NiPS [Pca21], (110) surface, 7.7 Å film | DFT (PBEsol) | density of states within about 0.2 eV of the Fermi level 0.439 states/eV per atom
HfGeO4 (100) [P-421m, tetragonal], film thickness 9.2 Å | WC (remark: doubtful: it includes the strain energy of another functional's geometry) | surface energy 1.21 J/m²
MoCo8 [I4/mmm, tetragonal] | DFT (r2SCAN) (remark: doubtful) | volume 11.3 Å³ per atom
MgMnTeSe [Pmm2, orthorhombic] | PET-OMat-S+D3(BJ) (machine-learned potential) | energy of mixing from MgMnTe2 and MgMnSe2 in the P-4m2 structure 10.07 meV/atom